Ga₃SbPAs (P3m1)
functional: PET-OMAD-S (machine-learned potential)
cell volume per atom: 23.6 Å³ per atom

GaIn₂ScO₆ (R3)
functional: SevenNet-l3i5 (machine-learned potential)
cell volume per atom: 12.1 Å³ per atom

CoZrN2Cl (F222), +2.4% biaxial strain in the (001) plane
functional: MACE-MPA-0 (machine-learned potential)
remark: doubtful
cell volume per atom: 15.0 Å³ per atom

Ti₈CN₃ (C222), at 12 GPa
functional: PET-OMAD-S (machine-learned potential)
cell volume per atom: 11.7 Å³ per atom

W₂S₃Se (P6̄m2), P-6m2 order with 20% unlike pairs
functional: GFN1-xTB (tight binding)
remark: doubtful: it relaxed to a cell whose proportions differ from the given one's by over 8%
cell volume per atom: 17.4 Å³ per atom

Ga₂PtIrSc₄ (R3̄m), +0.8% biaxial strain in the (0001) plane
functional: PBEsol
cell volume per atom: 17.6 Å³ per atom

W5GeSi9 (Imm2), -2.4% uniaxial strain along [010]
functional: PBEsol
cell volume per atom: 13.4 Å³ per atom

Ge2SiC (P3m1), at 1.5 GPa
functional: rev-vdW-DF2
cell volume per atom: 16.1 Å³ per atom

GaIn₃P₄ (P4̄m2), +0.8% biaxial strain in the (001) plane
functional: PBE
cell volume per atom: 25.2 Å³ per atom

TaZrSiGe (Pm)
functional: PET-MAD-S 1.6 (machine-learned potential)
cell volume per atom: 16.8 Å³ per atom

V₂ZnSr₃O₉ (P3̄m1)
functional: PBE+U
cell volume per atom: 12.2 Å³ per atom

Pt2Co2GeSi3 (Pm)
functional: PET-OMat-S (machine-learned potential)
cell volume per atom: 13.8 Å³ per atom